Simulation summary

GGA-PBEsol run on NbTaO5 (Pm), +1% uniaxial strain along [100] (remark: doubtful) finished: hole conductivity effective mass (directional harmonic mean) = 2.076 m₀
GGA-PBE run on Sr2BiTaO6 (I4/m) finished: hole conductivity effective mass (directional harmonic mean) = 0.472 m₀